WMo2N in #11 by r2SCAN → crystal density 12.50 g cm⁻³, signed distance to the hull of all other phases (positive above) 37 meV atom⁻¹, cohesive energy per atom 6.24 eV/atom, DOS(E_F) 0.42 per eV per atom
Ba2AgO3 in Immm by r2SCAN → crystal density 6.55 g cm⁻³, signed distance to the hull of all other phases (positive above) -44 meV atom⁻¹, cohesive energy per atom 4.62 eV/atom
AlSbSiO6 in #150 by r²SCAN+rVV10 → crystal density 5.51 g cm⁻³, signed distance to the hull of all other phases (positive above) 23 meV atom⁻¹, cohesive energy per atom 5.75 eV/atom
CuNiFeKrS4 in #11 by r²SCAN+rVV10 → crystal density 3.53 g cm⁻³, signed distance to the hull of all other phases (positive above) 364 meV atom⁻¹, cohesive energy per atom 3.37 eV/atom, DOS(E_F) 0.42 per eV per atom